DFT results

Ti2Ge3Si (space group Pmma), (112) surface by r2SCAN → work function 4.41 eV
(021) OTi₂Zr surface (space group Cmmm) by r2SCAN → work function 3.72 eV
(112̄0) Mn₃RuTa₂ surface (space group P6₃/mmc) by r2SCAN → work function 4.17 eV
(100) LaPt₂Si₂ surface (space group P4/nmm) by r2SCAN+rVV10 → work function 4.05 eV
(213̄1) Co₆Fe surface (space group R3̄) by r2SCAN → work function 5.07 eV
(001) Ga₂Ge₃Sc₃ surface (space group Cmcm) by r2SCAN → work function 4.69 eV
(100) Si₂TaZr₃ surface (space group Fmm2) by r2SCAN → work function 4.30 eV
(100) Ag₃Pd surface (space group I4/mmm) by r2SCAN → work function 4.48 eV
(130) PZr₃ surface (space group P4₂/n) by r2SCAN → work function 3.43 eV
(105) BaBi₂Zn surface (space group I4/mmm) by PBEsol → work function 3.54 eV
(021) AgLa₂N surface (space group Cmcm) by r2SCAN → work function 2.90 eV
(101̄2) BiIn₂ surface (space group P6₃/mmc) by r2SCAN+rVV10 → work function 4.10 eV